First-principles data

Na2ZnPH (P21/m) | r2SCAN | electron effective mass: 0.55 m_e
InSb3STe5 (No. 8) | r²SCAN+D3(BJ) | electron effective mass: 0.20 m_e
Mg7ZnSeTe7 (Pmm2) | optPBE-vdW | electron effective mass: 0.18 m_e
HgB2C8N8 (No. 164) | r²SCAN+D3(BJ)+SOC | electron effective mass: 1.34 m_e
Mn8Be6Si6O24SeS (No. 195) | TASK (remark: not the ground state) | electron effective mass: 0.45 m_e
titanium trisulfide (No. 63) | HSE06+D3 | electron effective mass: 0.72 m_e
Fe4AsP3Se4 (No. 1) | PBEsol | electron effective mass: 2.13 m_e
Rb2BaCd2SeS3 (Cm) | AK13 | electron effective mass: 0.72 m_e
Cd5Zn3S8 (No. 6) | PBEsol | electron effective mass: 0.13 m_e
H6InGaN2F6 (Cm) | r²SCAN+D3(BJ) | electron effective mass: 0.55 m_e
GeC7 (No. 8) | r2SCAN (remark: doubtful) | electron effective mass: 0.41 m_e
Sn2RbKSO2 (No. 12) | HSE06 | electron effective mass: 0.18 m_e